{"formula": "trigonal Cu2AuIn2", "sg": "P3m1", "xc": "PBEsol", "ρ_calc [g cm⁻³]": 10.57, "average nearest-neighbor distance [Å]": 2.584, "lattice parameter along the a axis [Å]": 4.364, "cell length c [Å]": 5.275, "average distance from the Cu site to its 11 nearest neighbors [Å]": 2.750}
{"formula": "Sc2Sn2O7", "sg": "Fd-3m", "xc": "PBEsol", "ρ_calc [g cm⁻³]": 5.654, "average nearest-neighbor distance [Å]": 2.080, "lattice parameter along the a axis [Å]": 10.11, "average distance from the Sc site to its 8 nearest neighbors [Å]": 2.317}
{"formula": "rhombohedral Sb", "sg": "R-3m", "xc": "r2SCAN", "ρ_calc [g cm⁻³]": 6.422, "average nearest-neighbor distance [Å]": 2.928, "lattice parameter along the a axis [Å]": 4.345, "cell length c [Å]": 11.55, "shortest Sb–X distance (X any atom) [Å]": 2.928, "observed": "density 6.69 g/cm³ (grey), a = 4.3, c = 11.252 Å (A7, alpha-arsenic type)"}
{"formula": "cubic Mn3IrN", "sg": "Pm-3m", "case": "+0.5% biaxial strain in the (001) plane", "xc": "PBEsol", "remark": "doubtful", "ρ_calc [g cm⁻³]": 11.96, "average nearest-neighbor distance [Å]": 2.012, "d_min(Mn–first shell) [Å]": 1.851, "longest center-to-vertex distance in the Mn coordination polyhedron [Å]": 1.866, "lattice strain perpendicular to the (001) planes [%]": -0.291}